DFT results

r²SCAN+D3(BJ) gives 1T-silicon ditelluride (P3̄m1, No. 164) (+1% uniaxial strain along [11-20]) (remark: doubtful) a density of states within about 0.2 eV of the Fermi level of 0.390 states/eV per atom. PBEsol+U predicts that Zn₂Ca₃Ba (P4mm, No. 99) has a density of states within about 0.2 eV of the Fermi level of 0.848 states/eV per atom. MS1 gives NiCuRu₂ (Pmm2, No. 25) (on the lattice of Ru2PtNi) a density of states within about 0.2 eV of the Fermi level of 0.965 states/eV per atom and a mean Fermi velocity of 3.281 10⁵ m/s. DFT-r2SCAN predicts that MoWSi₃C₅ (R3m, No. 160) has a density of states within about 0.2 eV of the Fermi level of 0.305 states/eV per atom. WC predicts that NbW4Mo (C2/m) (+3% uniaxial strain along [010], other dimensions held) has a density of states within about 0.2 eV of the Fermi level of 0.410 states/eV per atom, an energy relative to the unstrained cell of 19.73 meV/atom and a uniaxial stress, positive in tension of 12.83 GPa. DFT-PBEsol predicts that copper germanium telluride (Imm2, No. 44) has a density of states within about 0.2 eV of the Fermi level of 0.178 states/eV per atom. DFT-PBEsol predicts that Hf2CuAl (Pmmm) has a density of states within about 0.2 eV of the Fermi level of 0.780 states/eV per atom, a mean Fermi velocity of 3.854 10⁵ m/s, a shear modulus (Hill average) of 49.39 GPa, a Young's modulus (Hill average) of 130.8 GPa, a Drude plasma energy (mean over directions) of 4.825 eV and a resistivity times mean free path, ρλ (mean over directions) of 10.03 10⁻¹⁶ Ω m². HSE03+SOC predicts that IrZrCa (P4/nmm, No. 129) has a density of states within about 0.2 eV of the Fermi level of 0.945 states/eV per atom. rev-vdW-DF2 gives Co2Al3 (I4/mmm) a density of states within about 0.2 eV of the Fermi level of 0.431 states/eV per atom, a spin polarisation near the Fermi level of 4.27 % and a largest spin moment on one atom of 0.563 μB. DFT-r2SCAN gives rocksalt indium(II) selenide (Fm3̄m, No. 225) (+1.5% biaxial strain in the (001) plane) a density of states within about 0.2 eV of the Fermi level of 0.454 states/eV per atom and a mean Fermi velocity of 8.623 10⁵ m/s. DFT-PBEsol gives Al₂Ru₅W₂Ti (P4/mmm, No. 123) a density of states within about 0.2 eV of the Fermi level of 0.631 states/eV per atom, a shear modulus (Hill average) of 122.8 GPa, a Young's modulus (Hill average) of 318.3 GPa, an elastic constant C11 of 410.4 GPa, an elastic constant C12 of 161.0 GPa and an elastic constant C13 of 205.6 GPa. DFT-PBEsol gives GaCuAuLa (R3m, No. 160) a density of states within about 0.2 eV of the Fermi level of 0.677 states/eV per atom, a mean Fermi velocity of 3.896 10⁵ m/s, a shear modulus (Hill average) of 26.63 GPa, a Young's modulus (Hill average) of 72.47 GPa, an elastic constant C11 of 137.5 GPa and an elastic constant C12 of 71.47 GPa. rVV10 predicts that HfNbSe2Te2 (P-3m1) has a density of states within about 0.2 eV of the Fermi level of 0.627 states/eV per atom, a shear modulus (Hill average) of 22.47 GPa, a Young's modulus (Hill average) of 55.56 GPa, an elastic constant C11 of 88.16 GPa, an elastic constant C12 of 18.84 GPa and an elastic constant C13 of 16.23 GPa. OFR2 gives V2InN (P63/mmc) a density of states within about 0.2 eV of the Fermi level of 0.760 states/eV per atom. DFT-PBEsol predicts that NaFeSe2 (I-4m2) (remark: not the ground state) has a density of states within about 0.2 eV of the Fermi level of 0.819 states/eV per atom, a mean Fermi velocity of 3.320 10⁵ m/s, a spin polarisation near the Fermi level of -21.02 % and a largest spin moment on one atom of 1.371 μB. DFT-HSE06 predicts that Nb (Fddd) (at 9 GPa) has a density of states within about 0.2 eV of the Fermi level of 0.856 states/eV per atom and a mean Fermi velocity of 6.705 10⁵ m/s.